Calculated properties

[r2SCAN+rVV10//rev-vdW-DF2] decomposition of adsorbed Mo((CH₃)₃CNH₂)(NH₂) to adsorbed Mo(NH₂) and (CH₃)₃CNH₂ on the (001) surface of β-Mo₂N terminated by molybdenum and nitrogen (remark: the same calculation in rev-vdW-DF2 missed its lab check; an earlier saddle may be higher): forward activation barrier from the adsorbed reactant = 0.85 eV
[RPBE//rev-vdW-DF2] detachment of C₂H₅ from surface-bound Mo(C₂H₅), with both C₂H₅ and Mo staying adsorbed, on Mo(110): forward activation barrier from the adsorbed reactant = 0.23 eV
[r2SCAN+rVV10//rev-vdW-DF2] dissociation of adsorbed CH₃CH₂CHC into adsorbed CH₃CHCHC and H on Ru(10-15) (remark: the same calculation in rev-vdW-DF2 missed its lab check): forward activation barrier from the adsorbed reactant = 0.06 eV
[optB88-vdW//rev-vdW-DF2] decomposition of adsorbed W(CH₃)₃ to adsorbed W(CH₃)₂ and adsorbed CH₃ on the W(110) surface (remark: the same calculation in rev-vdW-DF2 missed its lab check): forward activation barrier from the adsorbed reactant = 0.18 eV
[optB88-vdW//rev-vdW-DF2] decomposition of the NO adsorbate to N and O adatoms on mixed Co/Si-terminated CoSi(100) (remark: the same calculation in rev-vdW-DF2 missed its lab check): forward activation barrier from the adsorbed reactant = 0.87 eV
[optB88-vdW//rev-vdW-DF2] reaction Ru(acac)(CO)* → Ru(acac)* + CO* on Ru/Si-terminated CsCl-type RuSi(110), acac: acetylacetonate (remark: the same calculation in rev-vdW-DF2 missed its lab check): forward activation barrier from the adsorbed reactant = 0.81 eV
[r2SCAN+rVV10//rev-vdW-DF2] reaction Ti(CH3CH(CH3)O)(CH3C(CH3)O)* → Ti(CH3CH(CH3)O)* + CH3C(CH3)O* on Si-terminated C49-TiSi2(021) (axes a < c < b) (remark: the same calculation in rev-vdW-DF2 missed its lab check; the surface itself rearranges): forward activation barrier from the adsorbed reactant = 1.20 eV
[RPBE//rev-vdW-DF2] CH₂NH* → CHNH* + H* on N/Ti-terminated TiN(100): forward activation barrier from the adsorbed reactant = 1.41 eV, apparent activation barrier, referenced to the gas-phase reactant = 0.93 eV